DFT results

Q: What does PBE0-D3(BJ)//ωB97X-D3(BJ) give for the gas-phase dissociative electron attachment e⁻ + AlMe(PH3) → Al(PH3) + CH3⁻ (remark: not checked against measurements)?
A: The thermochemical threshold at 0 K is 2.73 eV.

Q: What does B3LYP-D4/C-PCM give for Ge-H bond cleavage in Ge(SiH$_3$)(OH)$_2$-H (SiGe cluster model) by aqueous OH⁻ (3 further explicit waters, etchant at 1 mol/L, associative path) (remark: this method missed its lab check; ωB97M-V's barriers for Ge and SiGe are far above those from measured etch rates)?
A: The G(top) − G(bottom) at 25 °C for the two points that set the ωB97M-V barrier is 91.0 kJ mol⁻¹.

Q: What does rev-vdW-DF2 give for the reaction H2* + Cl* → HCl* + H* on Ir(111) precovered with 5.8 I per nm² (1.03 nm² cell) (remark: this method missed its lab check on clean surfaces' barriers; an adsorbed state may be short-lived; only a state on top of the layer, and a chemisorbed one may have been missed)?
A: The energy barrier measured from the isolated adsorbed reactants is 0.61 eV.

Q: What does ωB97M-V//ωB97X-D3(BJ) give for the gas-phase dissociative ionization e⁻ + ZnMe(NEt2) → Zn(NEt2) + CH3⁺ + 2 e⁻ (remark: not checked against measurements)?
A: The thermochemical threshold at 0 K is 13.05 eV.

Q: What does r²SCAN on r²SCAN+rVV10 geometries give for intact adsorbed SiMe3(NMe2) on clean, distorted cubic TaN(100) surface (coverage 0.65 per nm²) (remark: the thin slab distorts; the surface is metastable, as it has a lower form; at best metastable, as a reacted form is lower)?
A: The WF after adsorption is 2.43 eV.

Q: What does TASK on r²SCAN geometries give for InGaZnO$_4$ (R3m) doped with lutetium to 7.7×10²⁰ atoms/cm³ (6.25% of the zinc sites) (crystal with Ga and Zn in separate layers, periodic array of neutral dopants, at the undoped r2SCAN lattice, no spin-orbit coupling) (remark: not checked against measurements)?
A: The electron–dopant coupling strength (RMS matrix element × cell volume, Δk = 0.60 Å⁻¹, 1.09 eV from the CB edge) is 11 eV Å³.

Task: estimate the HISS result for molecular O$_2$ trapped interstitially in an amorphous In/Ga/Zn oxide, In:Ga:Zn = 2:1:2 (at a site beside a void where it rests at charge 0 as a triplet O2 molecule, with O bonded to Zn at 2.35 Å, and O bonded to In at 2.56 Å) (remark: a learned potential made the glass; not checked against measurements, and a related check on crystals missed; one site in one model).
Answer: (0/2-) thermodynamic transition level below the conduction band edge 0.90 eV, (0/-) thermodynamic transition level below the conduction band edge 0.97 eV and (-/2-) thermodynamic transition level below the conduction band edge 0.82 eV

Q: What does r2SCAN meta-GGA give for V$_{\mathrm{B}}$–Si$_{\mathrm{B}}$ in BN (F-43m) (charge -1, Cs symmetry)?
A: The length of the shortest Si–N bond at the defect center is 1.612 Å and the net μ$_{spin}$ is 1 Bohr magnetons.

Task: estimate the r²SCAN+rVV10 result for the reaction Mo(CO)6 → Mo(CO)5* + CO at a full inhibitor layer of bis(dimethylamino)dimethylsilane (bound by SiMe2(NMe2)2 + H* → SiC4H12N* + C2H7N; 2.1 per nm²) on amorphous SiO$_2$ film surface with an areal OH density of 4.1/nm² (1.45 nm² cell) (remark: one patch of a glass that a learned potential made; the slab has a lower form).
Answer: reacting Mo–O bond distance at the saddle point 2.98 Å and reacting Mo–C bond distance at the saddle point 3.04 Å

Q: What does DFT (PBEsol) give for the Σ11 (554)/(-1-18)[1-10] asymmetric tilt grain boundary in bcc Mo (remark: the same calculation in r2SCAN missed its lab check)?
A: The specific grain boundary energy is 2.106 J m⁻².

Q: What does r2SCAN meta-GGA give for a Zn atom (neighbours O at 1.85, 1.92, 2.11 and 2.16 Å; nearest metal Ga at 2.82 Å; 2.77 Å from the defect) at an O vacancy (charge +1; the missing O was bonded to 1 Ga and 3 Zn; nearest metals Ga at 1.6 Å, Zn at 2.0 Å, Zn at 2.7 Å, Zn at 2.8 Å and Ga at 3.6 Å) in InGaZnO$_4$ in the amorphous state (remark: a learned potential made the glass; this form is never the stable one in HSE06)?
A: The site-projected s spin magnetisation (PAW sphere) is -0.001 electrons, the l = 1 projected spin population in the atom's PAW augmentation sphere is 0.000 electrons and the local d spin magnetization in the PAW sphere is 0.003 electrons.

Q: What does r²SCAN+rVV10 give for a free-standing (100) film of 6 cation layers cut from polar orthorhombic (Pca21) HfO2 (polar axis c, with 1 × (O replaced by NH) on each face per 25 Å² cell) (remark: not checked against measurements)?
A: The layer-resolved ECoN averaged over both slab faces, cation layer 1 from the surface is 4.9, the layer-resolved ECoN averaged over both slab faces, cation layer 2 from the surface is 6.4 and the layer-resolved ECoN averaged over both slab faces, cation layer 3 from the surface is 6.6.